DFT results

Within r2SCAN meta-GGA, CePd2Si2 in I4/mmm is found to have a DOS at the Fermi level of 0.63 per eV per atom.

Within r2SCAN meta-GGA, AlRhO3 in P6_3/mmc is found to have a B/G ratio of 2.08, a speed of longitudinal sound waves of 8.16 km s⁻¹, a transverse wave speed c_T of 4.41 km s⁻¹, a Debye sound velocity v_D of 4.92 km s⁻¹, a Debye temp. of 683 K and a theoretical minimum κ_L of 2.1 W/m·K.

Within r2SCAN+rVV10, Rb12KO7 in R-3 is found to have a calculated total gap width in the non-metallic spin channel of 0.94 eV.

Cu5Au6Ge in Cmmm was studied in r2SCAN meta-GGA, where its imaginary part of the interband dielectric function at 0.5 eV equals 106, its imaginary part of the interband dielectric function at 0.75 eV equals 65, its imaginary part of the interband dielectric function at 1 eV equals 36, its imaginary part of the interband dielectric function at 1.25 eV equals 20, its imaginary part of the interband dielectric function at 1.5 eV equals 12 and its imaginary part of the interband dielectric function at 2 eV equals 8.5.

C17H26N2O9 in P1 was studied in r2SCAN+rVV10, where its hole effective mass along a equals 3.5 m_0.

NaLaCl4 in C2/c was studied in r2SCAN+rVV10 shifted to the HSE06 gap, where its threshold energy for direct absorption of 1 per micrometer equals 6.14 eV, its calculated absorption onset energy minus bandgap equals 0.10 eV, its threshold energy for direct absorption of 10 per micrometer equals 6.22 eV, its α_direct at λ = 589 nm equals 0.00 per μm and its photovoltaic efficiency limit of a 0.5 μm film from direct optical transitions equals 0.0 %.

Hf4V2Ga3C3 in C2/c was studied in r2SCAN meta-GGA, where its resistivity–mean free path product along the worst axis equals 49.2 ×10⁻¹⁶ Ω m².

C11H12Cl2 in P-1 was studied in r2SCAN+rVV10, where its elastic stiffness C24 equals -2.7 GPa, its elastic stiffness C25 equals -0.8 GPa, its elastic stiffness C26 equals 1.9 GPa, its elastic stiffness C34 equals -1.6 GPa, its elastic stiffness C35 equals -3.7 GPa and its elastic stiffness C36 equals 1.5 GPa.